Simulation summary

formula & case & method & remark & result \\
\hline
interstitial O near the interface of amorphous Al2O3 on amorphous InGaZn4O7 & 0.3 Å into the amorphous Al2O3 from interface 2, bonded to 1 Al + 1 O at charge 0, bonded to 2 Al + 1 Ga at charge -2, Fermi level at the VBM of amorphous InGaZn4O7, against O2 molecules & HSE06 & one site in one model; not checked against measurements & defect formation energy in charge state 0 0.67 eV \\
oxygen vacancy near the a-ZrO2/a-Al2O3 interface & 5.7 Å into the amorphous ZrO2 from interface 1, site bonded to 3 Zr, EF at the VBM of amorphous ZrO2, vs. O2 molecules & HSE06 & one site in one model; a lower structure may be missing; not checked against measurements & defect formation energy in charge state +2 -2.80 eV \\